## CaNi₅As₃ (Cmcm, no. 63)
DFT-r2SCAN results
states at the Fermi level per eV per atom of its element (Ca 3d): 0.24
states at the Fermi level per eV per atom of its element (Ni 3d): 0.56
states at the Fermi level per eV per atom of its element (As 4s): 0.027
states at the Fermi level per eV per atom of its element (As 4p): 0.33

## MgRuGe (Pnma, no. 62)
DFT-r2SCAN results
wavelength (dip in reflectance): 490 nm
reflectance (dip in reflectance): 41 %

## CuGeP₂ (I-42d, no. 122)
DFT-r2SCAN results
absorption of a small sphere in water (400 to 700 nm): 13 μm²/μm³
absorption of a small sphere in water (700 to 1350 nm): 16 μm²/μm³

## Sr3(BO3)2 (C2/m)
DFT-HSE06 results
calculated least direct gap: 5.14 eV
calculated band gap with spin-orbit coupling: 5.14 eV

## Ba₄Re₆O₁₉ (I23, no. 197)
DFT-r2SCAN results
reflectance (450 nm): 9 %
reflectance (550 nm): 21 %
reflectance (633 nm): 19 %
reflectance (650 nm): 23 %

## beta-Na₃PS₄
DFT-r2SCAN results
shear modulus: 5.2 GPa
Young's modulus: 14.5 GPa
Poisson ratio: 0.41
density: 2.23 g/cm³
hydrostatic bulk modulus: 26.7 GPa
universal anisotropy index: 14
experiment: density 2.2 g/cm³ (cubic, approximate value)

## CaCr₂Se₄ (P2/m, no. 10)
DFT-r2SCAN results
bulk over shear modulus: 1.56
longitudinal sound speed: 4.64 km/s
transverse sound speed: 2.73 km/s
mean sound speed: 3.02 km/s
Debye temperature: 317 K
minimum lattice thermal conductivity: 0.70 W/(m K)

## K₂BaCdBiSb (Pmc2₁, no. 26)
DFT-HSE06 results
calculated least direct gap: 0.43 eV
calculated band gap with spin-orbit coupling: 0.05 eV
calculated least direct gap with spin-orbit coupling: 0.05 eV

## V₂Ni₃Pt₄ (C2/m, no. 12)
DFT-r2SCAN results
states at the Fermi level: 0.84 per eV per atom

## Pa₃Sb₄ (I-43d, no. 220)
r2SCAN+rVV10 results
magnetic moment: 0.43 μB/atom

## Rb₂NaCmBr₆ (Fm-3m, no. 225)
r2SCAN+rVV10 results
sizes of spin moments (with spin-orbit coupling, Cm): 6.55 μB
net spin moment (with spin-orbit coupling): 6.84 μB per formula unit

## Sc3ZnO (Cmcm)
DFT-r2SCAN results
shear modulus: 66.4 GPa
Young's modulus: 164 GPa
Poisson ratio: 0.23
density: 4.32 g/cm³
hydrostatic bulk modulus: 101 GPa
universal anisotropy index: 0.13